DFT results

Compound & Space group & Case & Functional & Result \\
\hline
monoclinic ordered Sn0.1Ge0.9 & Cm, monoclinic & Si_{Ge} defect (site 8 of 9), 1 in every 27 substituted & PBEsol & lattice parameter a 7.051 angstrom; b 4.071 angstrom; unit-cell edge length c 16.82 angstrom; mean dopant-site bond length (CN = 4) 2.433 angstrom; change in average atomic volume -0.471 % \\
In5P3Sb2 & R3m & - & PBEsol & lattice parameter a 4.333 angstrom; unit-cell edge length c 53.31 angstrom \\
rock-salt EuS & Fm-3m & Sb substituting for S, 6.25% Sb & PBE & lattice parameter a 5.887 angstrom; mean dopant-site bond length (CN = 6) 3.044 angstrom; change in average atomic volume 2.674 % \\
rhombohedral Al5Mo & R-3c, rhombohedral & Cr_{Mo} defect, 1 in every 8 substituted & PBE & lattice parameter a 4.943 angstrom; unit-cell edge length c 26.24 angstrom; mean dopant-site bond length (CN = 12) 2.760 angstrom; change in average atomic volume -0.559 % \\
trigonal ordered W0.5Mo0.5SeTe & P3m1, trigonal & - & rev-vdW-DF2 & lattice parameter a 3.419 angstrom; unit-cell edge length c 13.60 angstrom \\
Hf2ZrBC2 & P3m1 & - & PBE & lattice parameter a 3.315 angstrom; unit-cell edge length c 8.323 angstrom \\
tetragonal potassium tetrafluoroaurate & I4/mcm, tetragonal & Se_{F} defect, 1 in every 16 substituted & PBE & lattice parameter a 6.402 angstrom; unit-cell edge length c 11.58 angstrom; average distance from the impurity site to its closest neighbour 2.362 angstrom; change in average atomic volume 6.420 % \\
TiOsP & P-62m & Nb substituting for Ti, 11.1% Nb & PBEsol & lattice parameter a 6.208 angstrom; unit-cell edge length c 3.701 angstrom; mean dopant-site bond length (CN = 15) 2.891 angstrom; change in average atomic volume 0.462 % \\